{"formula": "Tl2Cu2HfSe4", "sg": "C2/m", "xc": "SevenNet-0 (machine-learned potential)", "shear modulus (Hill average) [GPa]": 7.81, "Young's modulus (Hill average) [GPa]": 20.71, "Poisson's ratio (Hill average)": 0.326, "longitudinal speed of sound in a polycrystal [km/s]": 1.951, "transverse speed of sound in a polycrystal [km/s]": 0.993, "elastic Debye temperature [K]": 114.9}
{"formula": "In6P3BiSb2", "sg": "P3m1", "xc": "PET-MAD-S 1.6 (machine-learned potential)", "formation energy [eV/atom]": -0.21}
{"formula": "LiVOsSn", "sg": "F-43m, cubic", "case": "keeping the LiNbOsSn lattice", "xc": "r2SCAN meta-GGA", "Poisson's ratio (Hill average)": 0.371, "longitudinal speed of sound in a polycrystal [km/s]": 4.211, "transverse speed of sound in a polycrystal [km/s]": 1.906, "elastic Debye temperature [K]": 254.8}
{"formula": "InScSe2", "sg": "P4/mmm, tetragonal", "xc": "PET-OMat-S (machine-learned potential)", "bulk modulus [GPa]": 57}